RPBE//r²SCAN+rVV10 gives the reaction 2 C2H5S* → C4H10S* + S* at a full inhibitor layer of ethanethiol (bound by EtSH → C2H5S* + ½ H2; 5.0 per nm²) on pristine TiN(100) (1.78 nm² cell) (remark: r2SCAN+rVV10 missed its lab check on layers' densities and losses; other bonds change too; the products may lie far above their lowest places) a reaction energy (to the adsorbed products) of 0.55 eV. ωB97M-V//r²SCAN+rVV10 predicts that the reaction O-H* + RuCp2 → O-Ru(C5H5)* + CpH (RuCp2 = bis(cyclopentadienyl)ruthenium) on hydroxylated α-cristobalite SiO$_{2}$(101) (4.9 single silanols/nm²) (1.63 nm² cell) (remark: not checked against measurements) has a reaction energy (from the separated reactants to the adsorbed products) of 0.61 eV, a reaction energy (from the separated reactants to the separated products) of 2.25 eV and a desorption energy of the gaseous product of 1.64 eV. r²SCAN+rVV10 predicts that the reaction C4H10O3P* + H2O → BuPO3H2 + OH* at a full inhibitor layer of butylphosphonic acid (bound by BuPO3H2 + OH* → PC4H10O3* + H2O; 1.4 per nm²) on amorphous WO$_{3}$, OH coverage 4.1 nm⁻² (native WOx model) (1.46 nm² cell) (remark: this method missed its lab check on layers' densities and losses; one patch of a glass that a learned potential made) has a reaction energy (from the separated reactants to the adsorbed products) of -0.07 eV, a reaction energy (from the separated reactants to the separated products) of 1.24 eV and a desorption energy of the gaseous product of 1.31 eV. HSE06-D3(BJ)//r²SCAN+rVV10 gives the reaction FC6H4NH2* → FC6H4NH2 at a full inhibitor layer of FC6H4NH2 (bound by FC6H4NH2 + OH* → C6H5NF* + H2O; 3.3 per nm²) on amorphous HfO$_{2}$ surface with an OH density of 6.7 nm⁻² (1.19 nm² cell) (remark: r2SCAN+rVV10 missed its lab check on layers' densities and losses; one patch of a glass that a learned potential made) a reaction energy (to the adsorbed products) of -0.04 eV, a reaction energy (to the separated products) of 1.38 eV and a desorption energy of the gaseous product of 1.42 eV. HSE06-D3(BJ)//r²SCAN+rVV10 gives the reaction O-H* + SiMe2(C2H4CF3)(NMe2) → O-SiMe2(C2H4CF3)* + HNMe2 (SiMe2(C2H4CF3)(NMe2) = (dimethylamino)dimethyl(3,3,3-trifluoropropyl)silane) on amorphous Al$_{2}$O$_{3}$ surface with an OH density of 7.2 nm⁻² (1.11 nm² cell) (remark: not checked against measurements; one patch of a glass that a learned potential made; the slab has a lower form) a reaction energy (from the separated reactants to the adsorbed products) of -2.07 eV and a desorption energy of the gaseous product of 0.84 eV. r²SCAN+rVV10 predicts that the reaction MoF6 → MoF5* + F* at a full inhibitor layer of ethanol (bound by EtOH → C2H5O* + ½ H2; 6.7 per nm²) on bare W(110) (1.48 nm² cell) (remark: not checked against measurements) has a reaction energy (from the separated reactants to the adsorbed products) of -3.19 eV. optB88-vdW//r²SCAN+rVV10 predicts that the reaction MoF6 → MoF5* + F* at a full inhibitor layer of butanal (bound by butanal → C4H7O* + ½ H2; 5.9 per nm²) on bare molybdenum(110) (1.54 nm² cell) (remark: not checked against measurements; the inhibitors move aside, over an unknown barrier) has a reaction energy (from the separated reactants to the adsorbed products) of -1.19 eV. rev-vdW-DF2//r²SCAN+rVV10 gives the reaction RuO(μ-O)2* + H2 → RuH(OH)(μ-O)2* on Si(100)-(2×1), with one H on each dimer atom, carrying the product of RuO4 → RuO3* + O* (with further changes of bonds, opening one of the surface's Si-Si bonds, with one of its O inserted into a bond of the surface) (1.18 nm² cell) (remark: not checked against measurements; other bonds change too; the precursor's own reaction is doubtful; the reference surface relaxed to a lower form; the surface rearranged as it relaxed) a reaction energy (from the separated reactants to the adsorbed products) of -0.99 eV.